DFT results

formula; symmetry; case; experimental value; functional; remark; ionization potential [eV]
Hf2Sn2Se3S5; Cm; sheet, 2 layers; -; r2SCAN+rVV10; doubtful; 6.4
SnSeS(110) slab; No. 74; slab thickness = 5.4 Å; -; r2SCAN; -; 5.9
rock-salt sodium chloride(110) slab; No. 225; slab thickness = 9.9 Å; NaCl (Fm-3m): ionisation energy 9 eV; PBEsol; -; 6.2
α-lead(II) oxide; No. 129; two-dimensional crystal, 1-layer; -; LDA; -; 4.9
GaAlBi2; P3m1; (11-20) surface, 4.5 Å film; -; r2SCAN; -; 4.9
AlGaInN3(11-20) slab; No. 156; slab thickness = 8.2 Å; -; PBE; -; 5.2
BiSbTeSe2; -; two-dimensional crystal; -; PBE; doubtful; 5.3
W2S3Te; Pmc21; sheet, 2 layers; -; PBE+D3(BJ); doubtful; 4.0